DFT results

crystal; space group; method; density [g/cm³]; energy above competing phases [meV/atom]; cohesive energy [eV/atom]; states at Fermi level [per eV per atom]
tetragonal CsRh2As2; I4/mmm; DFT (r2SCAN); 6.76; -142; 4.19; 0.29